We ran r2SCAN+rVV10 on CdInTeI (R3m) and found that its ΔEf is -0.43 eV/atom.
When the (10-1) BiP surface (C2/m) is calculated with DFT (PBEsol), the work function Φ is 4.30 eV.